Simulation summary

At the PBE level, yttrium orthoaluminate [R-3] (remark: doubtful) shows an average electron effective mass of 0.58 m0.

At the PBEsol level, InGaAl2P4 (indium gallium aluminum phosphide) [R3m] shows an average electron effective mass of 0.37 m0.

According to r2SCAN, Sr2HfTiO6 (strontium hafnium titanium oxide) [Amm2] (biaxially strained by -1.5% in the (001) plane) (remark: doubtful) has an average electron effective mass of 2.68 m0.

At the PBE level, SnTeO4 [Cmmm] shows an average electron effective mass of 0.42 m0.

At the LDA level, Ga4Al2P3Sb3 [Pmm2] (remark: doubtful: the gap is so narrow that the bands may be inverted) shows an average electron effective mass of 0.15 m0.

At the PBEsol level, BST50 [P4mm] shows an average electron effective mass of 0.56 m0.

At the r2SCAN level, Mg5ZnO6 [Cmmm] shows an average electron effective mass of 0.35 m0.

According to PBEsol+D3(BJ), 2H delafossite silver aluminate (biaxially strained by +0.5% in the (0001) plane) has an average electron effective mass of 0.50 m0.

At the PBEsol level, a nanosheet of CaH2O2 shows an average electron effective mass of 0.74 m0.

At the PBE level, SnGe2O6 [C2] (+1.2% biaxial strain in the (001) plane) shows an average electron effective mass of 0.42 m0.

At the PBE level, strontium magnesium tungstate [I4/m] shows an average electron effective mass of 1.28 m0.

At the TPSS level, GaAlAs2 [Cm] shows an average electron effective mass of 0.08 m0.

At the PBE+D3(BJ) level, RbK5Br6 (rubidium potassium bromide) [C2/m] shows an average electron effective mass of 0.37 m0.

At the PBE level, rubidium trisulfide [Cmc21] (+1% biaxial strain parallel to (100), zero out-of-plane strain) shows an average electron effective mass of 0.67 m0.

At the LDA level, rutile ZnF2 [P42/mnm] (+3% uniaxial strain along [001], other dimensions held) shows an average electron effective mass of 0.42 m0.

According to r2SCAN, Pb4Zr2Sb2O13 [Imm2] (-3.6% uniaxial strain along [100], other dimensions held) has an average electron effective mass of 0.35 m0.

According to PBE+D3(BJ), Mo4S6SeTe [Pm] (shear strain of +2.25% between the [010] and [001] directions) has an average electron effective mass of 0.73 m0.

At the r²SCAN+D3(BJ) level, GaAl6N7 (gallium aluminum nitride) [R3m] shows an average electron effective mass of 0.38 m0.

According to PBE, AlScO3 (aluminum scandium oxide) [C2/m] has an average electron effective mass of 1.36 m0.

At the r2SCAN level, B1 cesium bromide shows an average electron effective mass of 0.39 m0.

According to PBEsol, copper(I) selenide [Pn-3m] has an average electron effective mass of 0.34 m0.

According to PW91, Sc5In2N7 [C2/m] (-1.5% biaxial strain in the (001) plane) has an average electron effective mass of 0.39 m0.

According to PBE, gamma-tungsten(VI) oxide ([001] axis strained uniaxially by +0.8%) (remark: doubtful: the cells may differ in a second way, such as a distortion that only some of them made, so their differences needn't come from the stated change) has an average electron effective mass of 0.39 m0. In experiments on unstrained WO3 (P21/c), the electron mass is 0.9 m_e (298 K, approximate value).

At the mBJ level, SrPbHfTiO6 [Pmmm] shows an average electron effective mass of 1.10 m0.

At the PBEsol level, Li2TaNbO6 (lithium tantalum niobium oxide) [R3] (shear strain of +3.6% between the [0001] and [1-100] directions) (remark: doubtful) shows an average electron effective mass of 2.97 m0.

At the PBE level, GeHf5N8 [F-43m] shows an average electron effective mass of 0.58 m0.

At the PBE level, SnSi6C7 [I-4m2] (remark: doubtful) shows an average electron effective mass of 0.37 m0.

At the PBE+D3(BJ) level, Li2TiWF12 (lithium titanium tungsten fluoride) [R-3m] (biaxially strained by -1.5% in the (0001) plane) (remark: doubtful) shows an average electron effective mass of 7.00 m0.

At the AM05 level, Cd4HgTe5 (cadmium mercury telluride) [R3m] (remark: doubtful: the gap is so narrow that the bands may be inverted) shows an average electron effective mass of 0.03 m0.

At the PBE level, zinc-blende silver bromide (biaxially strained by +1.5% in the (001) plane) shows an average electron effective mass of 0.21 m0. Measurements on unstrained AgBr (Fm-3m) find an electron mass of 0.289 m_e (polaron mass, cyclotron resonance).

According to revPBE+D3(BJ), CdZn2S3 (cadmium zinc sulfide) [P3m1] ([1-100] axis strained uniaxially by -2.4%) has an average electron effective mass of 0.17 m0.

According to PBEsol+D3(BJ), H2ZnSO5 [P-1] (biaxially strained by -1.2% in the (100) plane) (remark: doubtful: the differences between the cells may be largely numerical noise or rounding) has an average electron effective mass of 0.47 m0.